DFT results

We ran r2SCAN on orthorhombic GaNb3N6 (Pna21, no. 33) and found that its calculated least direct gap is 1.71 eV.
When Mn5Al2Si3 (Pmmm) is calculated with r2SCAN, the volume is 12.7 Å³ per atom.
We ran r2SCAN on cubic Mn2BeAl (F-43m, no. 216) and found that its bulk modulus is 94 GPa.
When the (211) surface plane of orthorhombic HfFe4Si2 (Pnnm, no. 58) is calculated with r2SCAN, the surface energy is 2.24 J/m².
When CsCl-type CdO is calculated with r2SCAN, the density is 8.85 g/cm³, the energy above competing phases is 424 meV/atom, the cohesive energy is 2.79 eV/atom and the states at Fermi level is 0.06 per eV per atom. Experimentally, CdO (Fm-3m) has a cohesive energy of 148 kcal/mol. Experimentally, CdO (cubic, Fm-3m) has a density of 8150 kg/m³ (298 K).
When rhombohedral HfTi8PbSi2C6 (R3m, no. 160) is calculated with r2SCAN, the bulk modulus is 177 GPa.
When Nb4Ge3 (P63/mcm) is calculated with r2SCAN (remark: the magnetic order is undecided), the magnetic moment is 0.01 μB per atom.
When cubic CaVO2 (Fd-3m, no. 227) is calculated with HSE06, the calculated least direct gap is 2.73 eV.